Simulation summary

C on S's site beside a vacancy of S across the layer in free-standing monolayer 2H-WS2
functional: r2SCAN+rVV10
remark: such values missed their lab check
trap level E_t − E_v (+/0): -0.27 eV
trap depth E_c − E_t (+/0): 2.25 eV
ε(+1/0) − E_vac: -6.23 eV
trap level E_t − E_v (0/−): 1.74 eV
trap depth E_c − E_t (0/−): 0.23 eV
ε(0/-1) − E_vac: -4.21 eV

baddeleyite-type HfO2, Hf_{i} center, spin-polarized, total moment 1 μB at charge state +3 and 0 μB at charge state +2
functional: HSE06
trap level E_t − E_v (3+/2+): 3.94 eV
trap depth E_c − E_t (3+/2+): 1.77 eV

freestanding WSi2N4 monolayer with one inner N atom replaced by W
functional: dielectric-dependent range-separated hybrid r2SCAN
remark: such values missed their lab check
trap level E_t − E_v (+/0): 0.71 eV
trap depth E_c − E_t (+/0): 2.55 eV
ε(+1/0) − E_vac: -5.08 eV
trap level E_t − E_v (0/−): 2.24 eV
trap depth E_c − E_t (0/−): 1.02 eV
ε(0/-1) − E_vac: -3.55 eV

antimony atom replacing gallium in a free-standing GaSe monolayer
functional: HSE06
remark: such values missed their lab check
trap level E_t − E_v (0/−): 2.34 eV
trap depth E_c − E_t (0/−): 0.51 eV
ε(0/-1) − E_vac: -3.97 eV
trap level E_t − E_v (−/2−): 3.01 eV
trap depth E_c − E_t (−/2−): -0.16 eV
ε(-1/-2) − E_vac: -3.30 eV

AsIn, bromine at the arsenic position
functional: HSE06 + a hydrogenic model with r2SCAN's band mass
remark: spin-orbit coupling matters here, and is left out; this method missed its lab check
trap level E_t − E_v (2+/+): 0.42 eV
trap depth E_c − E_t (2+/+): 0.01 eV
trap level E_t − E_v (+/0): 0.43 eV
trap depth E_c − E_t (+/0): 0.00 eV

β-Si3N4, Ir_{i} center, lowest-energy configuration for each charge state
functional: DD-r2SCAN
remark: not checked against measurements
trap level E_t − E_v (0/−): 4.01 eV
shift per unit pressure of the (0/-1) defect level measured from the valence band edge, E_T − E_V: 1 meV/GPa
∂(E_CBM − ε(0/-1))/∂P: 13 meV/GPa

ferroelectric LiNbO3 (space group R3c), Cu_{i} center
functional: r2SCAN with HSE06 band edges
remark: a lower state may be missing; less sure for a partly filled d or f shell; the host's gap is unsure; the guest may have taken a host atom's site
trap level E_t − E_v (3+/2+): 1.97 eV
trap depth E_c − E_t (3+/2+): 3.06 eV
trap level E_t − E_v (2+/+): 2.93 eV
trap depth E_c − E_t (2+/+): 2.10 eV

an extra Cd atom in fluorosilicate glass (SiOF) with 7% F, mean over cells' lowest sites
functional: r2SCAN
remark: not checked against measurements; the glass is a bond-switching model
trap level E_t − E_v (2+/+): 1.87 eV
trap level E_t − E_v (+/0): 2.62 eV

2H-MoSe2, Hf_{Mo} center
functional: HSE06
remark: spin-orbit coupling matters here, and is left out; less sure for a partly filled d or f shell; a lower state may be missing
trap level E_t − E_v (0/−): 0.26 eV
trap depth E_c − E_t (0/−): 1.16 eV

zinc blende InP (space group F-43m), Cd_{In} center
functional: DD-RSH-CAM + a hydrogenic model with r2SCAN's band mass
remark: this method missed its lab check
trap level E_t − E_v (0/−): 0.04 eV
trap depth E_c − E_t (0/−): 1.41 eV
observed: InP (F-43m): defect level above the valence band 0.057 eV (for Cd, acceptor)

Ti adsorbed on free-standing monolayer 1T-SnSe2
functional: dielectric-dependent range-separated hybrid r2SCAN
remark: a shallow level, mostly set by the cell's size; depends on the cell's size; the same atoms are lower as another defect; such values missed their lab check
trap level E_t − E_v (+/0): 1.50 eV
trap depth E_c − E_t (+/0): 0.86 eV
ε(+1/0) − E_vac: -5.54 eV

isolated silicon adatom on an unsupported 2H-WSe2 monolayer
functional: HSE06
remark: the carrier is lower when delocalised; such values missed their lab check
trap level E_t − E_v (0/−): 2.36 eV
trap depth E_c − E_t (0/−): -0.29 eV
ε(0/-1) − E_vac: -3.11 eV

tetragonal ordered Ge0.25Si0.75 (space group P-4m2), Se_{Ge} center, ordered phase of the alloy
functional: DD-RSH-CAM
remark: a less sure level; a charge may not be stable; this method missed its lab check
trap level E_t − E_v (2+/+): 0.36 eV
trap depth E_c − E_t (2+/+): 0.54 eV

α-quartz SiO2, Se_{O} center, total magnetic moment 1 μB for q = -1 and 0 μB for q = -2, metastable configuration at q = -1
functional: HSE06
remark: one charge is never the lowest (negative U)
trap level E_t − E_v (−/2−): 5.38 eV
trap depth E_c − E_t (−/2−): 2.44 eV

bixbyite Dy2O3, Si_{i} center
functional: r2SCAN with HSE06 band edges
remark: a lower state may be missing; an unsure finite-size correction; the host's gap may be too narrow; 4f levels left out
trap level E_t − E_v (4+/2+): 3.37 eV
trap depth E_c − E_t (4+/2+): 2.08 eV

cubic Y2O3, v_{O} center, spin-polarized, total moment 0 μB at charge state +2 and 1 μB at charge state +1
functional: HSE06
trap level E_t − E_v (2+/+): 3.05 eV
trap depth E_c − E_t (2+/+): 2.61 eV

free-standing 1T-PtSe2 monolayer with Cu at the Pt site
functional: dielectric-dependent range-separated hybrid r2SCAN
remark: such values missed their lab check
trap level E_t − E_v (−/2−): 2.69 eV
trap depth E_c − E_t (−/2−): -0.21 eV
ε(-1/-2) − E_vac: -3.76 eV

tetragonal perovskite BaTiO3, Si_{Ba} center
functional: r2SCAN with HSE06 band edges
remark: the perfect host is probably unstable at 0 K; the host's gap is unsure
trap level E_t − E_v (2+/+): 2.78 eV
trap depth E_c − E_t (2+/+): 0.52 eV
trap level E_t − E_v (+/0): 3.25 eV
trap depth E_c − E_t (+/0): 0.06 eV

bismuth atom replacing chlorine in a free-standing BiOCl monolayer
functional: rev-vdW-DF2
remark: such values missed their lab check
trap level E_t − E_v (0/−): 1.95 eV
trap depth E_c − E_t (0/−): 0.80 eV
ε(0/-1) − E_vac: -5.71 eV
trap level E_t − E_v (−/2−): 2.21 eV
trap depth E_c − E_t (−/2−): 0.55 eV
ε(-1/-2) − E_vac: -5.45 eV

monoclinic ZrO2 (space group P21/c), vacancy of O next to a vacancy of O, in its lowest form at each charge
functional: r2SCAN
remark: its two charges lie on unlike sites or axes; not checked against measurements
trap level E_t − E_v (+/0): 3.36 eV
shift per unit pressure of the (+1/0) defect level measured from the valence band edge, E_T − E_V: 9 meV/GPa
∂(E_CBM − ε(+1/0))/∂P: -8 meV/GPa

rhombohedral MoS2, Ta_{i} center
functional: r2SCAN+rVV10 with HSE06 band edges
remark: a lower state may be missing; spin-orbit coupling matters here, and is left out; less sure for a partly filled d or f shell; may be too deep; only probably shallow
trap level E_t − E_v (+/0): 1.29 eV
trap depth E_c − E_t (+/0): 0.14 eV

diamond cubic Si (space group Fd-3m), Sc_{i} center, spin-polarized, total moment 0 μB at charge state +3 and 1 μB at charge state +2
functional: DD-r2SCAN
trap level E_t − E_v (3+/2+): 0.07 eV
trap depth E_c − E_t (3+/2+): 1.08 eV

α-Al2O3 (space group R-3c), As on O's site, in its lowest form at each charge
functional: DD-r2SCAN
remark: not checked against measurements
trap level E_t − E_v (0/−): 5.86 eV
shift per unit pressure of the (0/-1) defect level measured from the valence band edge, E_T − E_V: 19 meV/GPa
∂(E_CBM − ε(0/-1))/∂P: 32 meV/GPa

zinc blende AlSb, Cl_{Sb} center
functional: HSE06
remark: spin-orbit coupling matters here, and is left out
trap level E_t − E_v (2+/0): 0.73 eV
trap depth E_c − E_t (2+/0): 1.02 eV

w-AlN, Pd_{i} center
functional: HSE06
remark: a lower state may be missing; less sure for a partly filled d or f shell; a charge may not be stable; the host's gap may be too narrow; this method missed its lab check
trap level E_t − E_v (3+/2+): 0.23 eV
trap depth E_c − E_t (3+/2+): 5.37 eV
trap level E_t − E_v (0/2−): 5.48 eV
trap depth E_c − E_t (0/2−): 0.11 eV

B4 ZnO, P_{O} center
functional: G0W0 from r2SCAN + r2SCAN relaxation energies
remark: the host's gap may be too narrow; not converged with the cell's size; not checked against measurements
trap level E_t − E_v (0/−): 2.08 eV
observed: ZnO (P63mc): defect level above the valence band 0.127 eV (for P, acceptor, photoluminescence)

orthorhombic Si2N2O (space group Cmc2_1), Sn_{Si} center, lowest-energy configuration for each charge state
functional: DD-r2SCAN
remark: a doubtful state; not checked against measurements
trap level E_t − E_v (0/2−): 5.78 eV
shift per unit pressure of the (0/-2) defect level measured from the valence band edge, E_T − E_V: 20 meV/GPa
∂(E_CBM − ε(0/-2))/∂P: 43 meV/GPa

4H-SiC (space group P63mc), Cl on C's site next to interstitial F, in its lowest form at each charge
functional: r2SCAN
remark: its two charges lie on unlike sites or axes; not checked against measurements
trap level E_t − E_v (2+/+): 1.74 eV
shift per unit pressure of the (+2/+1) defect level measured from the valence band edge, E_T − E_V: 9 meV/GPa
∂(E_CBM − ε(+2/+1))/∂P: -7 meV/GPa

wurtzite GaN, (B_{Ga} + v_{N}) complex, lowest-energy configuration for each charge state
functional: HSE06
remark: its two charges lie on unlike sites or axes; not checked against measurements
trap level E_t − E_v (3+/+): 0.77 eV
shift per unit pressure of the (+3/+1) defect level measured from the valence band edge, E_T − E_V: -39 meV/GPa
∂(E_CBM − ε(+3/+1))/∂P: 78 meV/GPa

BN (space group F-43m), interstitial Cr
functional: DD-RSH-CAM
remark: a lower state may be missing; less sure for a partly filled d or f shell; this method missed its lab check
trap level E_t − E_v (0/2−): 6.21 eV
trap depth E_c − E_t (0/2−): 0.33 eV

anatase TiO2 (space group I41/amd), Ag on Ti's site
functional: DD-RSH-CAM
remark: less sure for a partly filled d or f shell
trap level E_t − E_v (3+/2+): 0.47 eV
trap depth E_c − E_t (3+/2+): 4.19 eV
trap level E_t − E_v (2+/−): 1.93 eV
trap depth E_c − E_t (2+/−): 2.73 eV
trap level E_t − E_v (−/2−): 2.28 eV
trap depth E_c − E_t (−/2−): 2.38 eV

orthorhombic Ta3N5, B_{N} center, Wyckoff position 4c, coordinated by 4 Ta at an average distance of 2.14 Å
functional: HSE06
remark: an unsure finite-size correction
trap level E_t − E_v (6+/5+): 1.32 eV
trap depth E_c − E_t (6+/5+): 0.96 eV